Simulation summary

trigonal V3MoSe2Te6 (P3m1, no. 156), on the lattice of W3MoSe2Te6 by rVV10 -> density of states N(E) averaged over approximately EF ± 0.4 eV 0.566 states/eV per atom, DOS spin polarization near EF -2.08 %, largest single-site spin moment (m_max) 1.073 μB
hexagonal NbNiCuAl (P63mc, no. 186) by GGA-PBEsol -> density of states N(E) averaged over approximately EF ± 0.2 eV 0.515 states/eV per atom, Hill shear modulus 88.91 GPa, VRH-averaged elastic modulus E 229.2 GPa, single-crystal elastic constant C11 296.1 GPa, single-crystal elastic constant C12 123.8 GPa, single-crystal elastic constant C13 115.2 GPa
MgHgZn2Te4 (I-42m) by PET-OMat-S+D3(BJ) (machine-learned potential) -> single-crystal elastic constant C44 23.34 GPa, isotropic Poisson ratio (VRH) 0.327, speed of sound (longitudinal, polycrystalline) 3.351 km/s, polycrystalline shear wave velocity 1.698 km/s, elastic-constant Debye temperature TD 180.4 K
H (Pa-3) by r2SCAN+D3(BJ) (remark: doubtful: two programs disagree under rVV10) -> lowest zone-center optical phonon frequency (negative if imaginary) 44.70 cm⁻¹
cubic ScCu4Cd (F-43m, no. 216), +1.2% biaxial strain in the (110) plane by PET-MAD-S 1.6 (machine-learned potential) (remark: without LO-TO splitting) -> highest-frequency Γ mode without LO–TO splitting 299 cm⁻¹
trigonal W2TiSe4Te2 (P3m1, no. 156), on the lattice of W2CrSe4Te2 by rVV10 -> density of states N(E) averaged over approximately EF ± 0.2 eV 0.493 states/eV per atom
ZnTl2SnP4 (I-42m) by r²SCAN -> cell volume per atom 25 Å3/atom
triclinic GaPOS3 (P1, no. 1) by GGA-PBEsol (remark: without LO-TO splitting) -> highest-frequency Γ mode without LO–TO splitting 948 cm⁻¹
tetragonal RuIr2Cu (P4/mmm, no. 123) by GGA-PBEsol -> cell volume per atom 13 Å3/atom
Ba2GaNbO6 (Fm-3m), +3% biaxial strain in the (111) plane by r²SCAN -> elastic strain energy 25.38 meV atom⁻¹, average in-plane stress (tensile positive) 9.853 GPa
rhombohedral MnFe2Co (R-3m, no. 166) by HISS -> net magnetic moment μ 3.1 Bohr magnetons per atom
orthorhombic HfRuVN3 (Imm2, no. 44) by LDA -> calculated energy band gap 0.0 eV
orthorhombic Nb3V2Ge (Cmmm, no. 65) by r²SCAN -> density ρ 7.891 g/cc, average nearest-neighbor distance 2.719 angstrom, length of lattice vector a 4.305 angstrom, unit-cell parameter b 13.15 angstrom, c-axis length 3.369 angstrom, average distance between V and its 8 nearest neighbours 2.745 angstrom
trigonal Ga3Al3P2Sb4 (P3m1, no. 156), +1.5% uniaxial strain along [11-20] by GAM -> lowest zone-center optical phonon frequency (negative if imaginary) 32.90 cm⁻¹
monoclinic Co2SbAsS2 (P21, no. 4), +3% uniaxial strain along [001] by HISS (remark: without LO-TO splitting) -> highest-frequency Γ mode without LO–TO splitting 410 cm⁻¹
PdAuSn (I4mm) by GGA-PBEsol -> density ρ 13.13 g/cc, average nearest-neighbor distance 2.787 angstrom, length of lattice vector a 3.558 angstrom, c-axis length 8.438 angstrom, average distance from the Pd site to its 10 nearest neighbors 2.864 angstrom
tetragonal SrVNiAs2 (I-4m2, no. 119) by GGA-PBEsol (remark: without LO-TO splitting) -> highest-frequency Γ mode without LO–TO splitting 323 cm⁻¹
CaCu4As2 (R-3m) by MACE-MPA-0 (machine-learned potential) -> cell volume per atom 16 Å3/atom
cubic ordered Ge0.125Si0.875 (P-43m, no. 215), +1.2% uniaxial strain along [111] by B1WC -> calculated energy band gap 1.0 eV
trigonal Ti4Ga2CN (P-3m1, no. 164) by PET-MAD-S 1.6 (machine-learned potential) -> single-crystal elastic constant C44 123.7 GPa, isotropic Poisson ratio (VRH) 0.180, speed of sound (longitudinal, polycrystalline) 7.144 km/s, polycrystalline shear wave velocity 4.464 km/s, elastic-constant Debye temperature TD 617.8 K
trigonal MgPb2Se3 (P-3m1, no. 164) by vdW-DF-cx -> calculated direct band gap 0.581 eV
monoclinic Ag2Ga2SeSTe2 (C2, no. 5) by HSE06 -> calculated energy band gap 1.4 eV
orthorhombic Sc4As3S (Cmmm, no. 65), +1% biaxial strain in the (001) plane by HSE06 (remark: without LO-TO splitting) -> highest-frequency Γ mode without LO–TO splitting 288 cm⁻¹
rhombohedral InAl4Sb3As2 (R3m, no. 160) by r²SCAN -> density ρ 4.391 g/cc, average nearest-neighbor distance 2.591 angstrom, length of lattice vector a 4.289 angstrom, c-axis length 52.54 angstrom, average distance from the In site to its 4 nearest neighbors 2.642 angstrom
tetragonal SrAgSn3 (I4mm, no. 107) by HSE06 -> cell volume per atom 28 Å3/atom
tetragonal Lu2VAsO8 (I-4m2, no. 119) by HSE06+BSE (remark: doubtful) -> EB of the lowest-lying direct exciton 1.674 eV, lowest bright exciton energy 3.910 eV, n at 589 nm including e–h interaction 2.042
rhombohedral SnCd3SSe3 (R3m, no. 160), at 1.5 GPa by SevenNet-l3i5 (machine-learned potential) (remark: without LO-TO splitting) -> highest-frequency Γ mode without LO–TO splitting 210 cm⁻¹
GeZr2TiO8 (Cmm2) by HSE06 -> calculated direct band gap 3.853 eV
hexagonal Zr3MoC2N2 (P-6m2, no. 187) by PET-OMAD-S (machine-learned potential) -> cell volume per atom 11 Å3/atom
monoclinic GaAl2N3 (Cc, no. 9) by r²SCAN -> static dielectric constant ε0 9
Zn4Se3Te (Pmm2) by r²SCAN (remark: without LO-TO splitting) -> highest-frequency Γ mode without LO–TO splitting 220 cm⁻¹
AlB2-type ScZn2 by MACE-MPA-0 (machine-learned potential) -> formation enthalpy -0.4 eV per atom